[Eliashberg theory (on r2SCAN's linear response, with PBEsol's spin-orbit correction)] V2WMo in Fm-3m: γ (r2SCAN, with SOC correction if any) = 8.67 mJ/(mol K²), r2SCAN superconducting critical temperature from the anisotropic Eliashberg equations with any spin–orbit coupling (SOC) correction applied = 0.1 K, electron-phonon mass enhancement parameter λ at the r2SCAN level, after any spin-orbit coupling correction = 0.37, T_c from the isotropic Eliashberg equations using r2SCAN with any SOC correction applied = 0.1 K, London magnetic penetration depth of the defect-free crystal (r2SCAN plus any SOC correction) = 31 nm, r2SCAN superconducting coherence length in the clean limit, including any spin-orbit correction = 4585 nm
[Eliashberg theory (on r2SCAN's linear response, with PBEsol's spin-orbit correction)] CaPtAl in Pnma: γ (r2SCAN, with SOC correction if any) = 4.14 mJ/(mol K²), r2SCAN superconducting critical temperature from the anisotropic Eliashberg equations with any spin–orbit coupling (SOC) correction applied = 0.0 K, λ_ep = 0.34, superconducting transition temperature from isotropic Eliashberg theory = 0.0 K, product λ⟨ω²⟩ of EPC constant and mean square phonon frequency in r2SCAN, with any SOC correction = 130 meV², α²F-weighted log-average phonon energy from r2SCAN, including any correction for SOC = 13.5 meV
[r2SCAN with the coupling to phonons] LiTi2S4 in C2/m: γ (r2SCAN, with SOC correction if any) = 10.03 mJ/(mol K²)
[r2SCAN with the coupling to phonons] Zr2AlN in P63/mmc: γ (r2SCAN, with SOC correction if any) = 4.85 mJ/(mol K²)
[r2SCAN with the coupling to phonons] InZr3N2 in P63/mmc: γ (r2SCAN, with SOC correction if any) = 11.96 mJ/(mol K²)
[r2SCAN with the coupling to phonons] Sc2AsSe in Imma, spin-orbit: if heavy: γ (r2SCAN, with SOC correction if any) = 4.98 mJ/(mol K²)
[Eliashberg theory (on r2SCAN's linear response, with PBEsol's spin-orbit correction)] HfZr3N4 in R-3m: γ (r2SCAN, with SOC correction if any) = 10.87 mJ/(mol K²), r2SCAN superconducting critical temperature from the anisotropic Eliashberg equations with any spin–orbit coupling (SOC) correction applied = 13.4 K, λ_ep = 0.85, superconducting transition temperature from isotropic Eliashberg theory = 12.8 K, relative spread of the superconducting gap over the Fermi surface (r2SCAN, with any SOC correction) = 45 %, London magnetic penetration depth of the defect-free crystal (r2SCAN plus any SOC correction) = 34 nm
[r2SCAN with the coupling to phonons] Nb9Mo7 in Pm-3m: γ (r2SCAN, with SOC correction if any) = 28.39 mJ/(mol K²)